Simulation summary

Formula, Space group, Theory, Result, measured
monoclinic B2SO6, "P21/c, No. 14", r2SCAN+rVV10, ρ_calc 2.56 g/cm³; energy of cohesion 5.61 eV/atom, -
TiVO4, P-421m, r2SCAN+U, ρ_calc 4.45 g/cm³; energy relative to competing phases 20 meV per atom, -
rhombohedral intermetallic IrPt12Ag13, "R-3, No. 148", r2SCAN meta-GGA, ρ_calc 15.74 g/cm³; energy relative to competing phases 29 meV per atom; energy of cohesion 4.36 eV/atom; total density of states (TDOS) at EF 0.36 per eV per atom, -
trigonal sodium lithium antimonide (Na2Li7Sb3), "P-3m1, No. 164", optB86b-vdW, ρ_calc 3.37 g/cm³; energy relative to competing phases 3 meV per atom, -
triclinic Rb11Hg(COS)(OCN)11, "P1, No. 1", r2SCANh, ρ_calc 3.04 g/cm³; energy relative to competing phases 95 meV per atom, -
triclinic GeV2O6, "P-1, No. 2", r2SCAN+U, ρ_calc 4.83 g/cm³; energy relative to competing phases 61 meV per atom, -
tetragonal hafnium nickel antimonide (Hf2NiSb2), "I-42d, No. 122", r2SCAN+rVV10, ρ_calc 10.54 g/cm³; energy relative to competing phases 118 meV per atom; energy of cohesion 5.31 eV/atom; total density of states (TDOS) at EF 0.42 per eV per atom, -
tetragonal samarium cobalt phosphide (SmCo2P2), "P4/nmm, No. 129", r2SCAN meta-GGA, ρ_calc 7.74 g/cm³; energy relative to competing phases 40 meV per atom; total density of states (TDOS) at EF 0.45 per eV per atom, -
monoclinic intermetallic Ra3LaPd4, "P21/m, No. 11", r2SCAN meta-GGA, ρ_calc 8.29 g/cm³; energy relative to competing phases 39 meV per atom; energy of cohesion 3.65 eV/atom; total density of states (TDOS) at EF 0.43 per eV per atom, -
trigonal Zn3Se2S, "P3m1, No. 156", r2SCAN+rVV10, ρ_calc 5.00 g/cm³; energy relative to competing phases 11 meV per atom; energy of cohesion 3.12 eV/atom, -
trigonal Mg4Sn2Te3I6, "P-3m1, No. 164", r2SCAN+rVV10, ρ_calc 4.97 g/cm³; energy relative to competing phases 29 meV per atom; energy of cohesion 2.95 eV/atom, -
orthorhombic calcium manganese oxide (CaMn2O4), "Pnma, No. 62", r2SCAN+U, ρ_calc 4.67 g/cm³; energy relative to competing phases 46 meV per atom, "CaMn2O4 (marokite, Pbcm): density 4.63 g/cm³ (calculated from X-ray cell)"
orthorhombic intermetallic CeTm2Co, "Pnma, No. 62", r2SCAN meta-GGA, ρ_calc 8.98 g/cm³; energy relative to competing phases -37 meV per atom; total density of states (TDOS) at EF 1.19 per eV per atom, -
Ba2MgIr2, Immm, r2SCAN+rVV10, ρ_calc 8.84 g/cm³; energy of cohesion 4.47 eV/atom; total density of states (TDOS) at EF 0.421 per eV per atom, -
Mg31Zn8GeO40, P4/m, r2SCAN meta-GGA, ρ_calc 4.34 g/cm³; energy relative to competing phases 55 meV per atom; energy of cohesion 4.89 eV/atom, -
rhombohedral SnGeTeS, "R3m, No. 160", r2SCAN meta-GGA, ρ_calc 5.37 g/cm³; energy relative to competing phases 86 meV per atom; energy of cohesion 3.27 eV/atom, -